triclinic Sc₂O₂(SeO₃) [P1̄, #2], spin polarisation off by r2SCAN+rVV10 -> formation energy -2.64 eV per atom